formula & symmetry & theory & result & observed \\
\hline
CdSO4 & I41/a & DFT-r2SCAN & calculated density 5.17 g cm⁻³; energy relative to competing phases 45 meV per atom; cohesive energy 4.05 eV atom⁻¹ & CdSO4 (rhombic, Pmn21): density 4.69 g/cm³ \\
EuB2OF6 & P1 & r2SCAN+rVV10 & calculated density 4.63 g cm⁻³; energy relative to competing phases 34 meV per atom; cohesive energy 5.68 eV atom⁻¹ & - \\
RhPd4Pt3 & R-3m & DFT-PBE & calculated density 15.19 g cm⁻³; energy relative to competing phases 15 meV per atom; cohesive energy 4.66 eV atom⁻¹; DOS at EF 1.98 per eV per atom & - \\
Hf2RuAu2 & I4/mmm & DFT-r2SCAN & calculated density 15.82 g cm⁻³; energy relative to competing phases 62 meV per atom; cohesive energy 5.81 eV atom⁻¹; DOS at EF 0.40 per eV per atom & - \\